Task: estimate the DD-r²SCANH result for the Rh_{Zn} defect in chalcopyrite zinc silicon diphosphide (space group I-42d, no. 122) (site fraction 1/8).
Answer: calculated energy gap between occupied and unoccupied states 0.000 eV

Task: estimate the PBEsol+DMFT result for the (100) surface of AgCuTeO (space group P4/nmm) (11.3 Å film).
Answer: max. long-lived d moment (PM state) 0.372 μB, instantaneous d-shell moment (maximum over sites) 0.860 μB and m*/m_band 1.412

Q: What does GAM give for TiVSi4 (space group C2/m) (remark: doubtful: it includes the strain energy of another functional's geometry)?
A: The enthalpy of formation is -0.86 eV per atom.

Task: estimate the r²SCAN result for tetragonal Cu1 Ga4 Rh3 (100) (space group I4/mmm, no. 139) (8.0 Å thick film).
Answer: WF 4.71 eV

Q: What does HSE give for the neutral S_{Ag} defect in tetragonal Ag1 As1 Na2 S4 (space group I-4, no. 82) (32-atom simulation cell)?
A: The calculated energy gap between occupied and unoccupied states is 0.982 eV, the total spin moment ms of the cell is 1 μB and the largest on-site spin moment is 0.172 μB.

Task: estimate the DFT-LDA result for the neutral V_{O} defect in cubic titanium orthosilicate (space group F-43m, no. 216) (24-atom simulation cell).
Answer: calculated largest gap near EF 2.367 eV and calculated energy gap between occupied and unoccupied states 2.367 eV

Task: estimate the r²SCAN result for orthorhombic Pt1 Si2 (100) (space group Pnnm, no. 58) (11.3 Å thick film).
Answer: surface energy 2.04 J m-2

Q: What does GGA-PBEsol give for tetragonal Ag1 Pt9 Ta2 (space group P4/mmm, no. 123)?
A: The near-Fermi-level density of states (DOS, window half-width ≈ 0.4 eV) is 0.427 states/eV per atom.

Task: estimate the GGA-PBEsol result for the neutral Ga_{i} defect in monoclinic Al5 Ga1 In2 N8 (space group Cm, no. 8) (32-atom simulation cell).
Answer: calculated energy gap between occupied and unoccupied states 0.000 eV

Task: estimate the GGA-PBEsol result for La2OS2 (space group Cmc21).
Answer: Debye temperature ΘD from the average sound velocity 308.1 K

Q: What does MACE-MPA-0 (machine-learned potential) give for tetragonal Nb1 Sb1 Si1 (space group P4/nmm, no. 129) (remark: without LO-TO splitting)?
A: The highest-frequency Γ mode without LO–TO splitting is 312 cm^-1.

Task: estimate the HSE result for the (010) surface plane of lithium azide (LiN3) (8.2 Å thick film).
Answer: avg. NN distance rNN 1.408 Å, film thickness measured between the outermost atomic centers 6.717 Å and shortest interatomic distance 1.162 Å

Task: estimate the r²SCAN result for Pb5STe2Se2 (space group Imm2).
Answer: V/N 31.1 Å3/atom

Q: What does HSE give for rhombohedral Au1 In1 La1 Pd1 (11-20) (space group R3m, no. 160) (4.7 Å thick film)?
A: The calculated electronic band gap is 0.00 eV.

Q: What does r²SCAN give for the Al_{Mn} defect in L12 MnPt3 (space group Pm-3m, no. 221) (site fraction 1/8)?
A: The near-Fermi-level density of states (DOS, window half-width ≈ 0.4 eV) is 0.673 states/eV per atom, the electron spin polarization in an energy window around EF is 12.01 %, the total spin moment ms of the cell is 31.09 μB and the largest on-site spin moment is 4.128 μB.

Q: What does vdW-DF2 give for rhombohedral Hf1 Mo1 N6 Nb4 (space group R3, no. 146)?
A: The near-Fermi-level density of states (DOS, window half-width ≈ 0.4 eV) is 0.209 states/eV per atom.